First-principles data

MoSi2-type CuHf2 was studied in r2SCAN, from the optical spectrum, where its Drude plasma energy ħω_p equals 3.58 eV.
β-WB (Cmcm) was studied in r2SCAN, from the optical spectrum, where its Drude plasma energy ħω_p equals 7.45 eV.
BiNi2Te (P-6m2, no. 187) was studied in r2SCAN+rVV10, from the optical spectrum, where its Drude plasma energy ħω_p equals 5.11 eV.
Within r2SCAN, from the optical spectrum, Nd5Se7 (C2/m, no. 12) is found to have a Drude plasma energy ħω_p of 1.97 eV.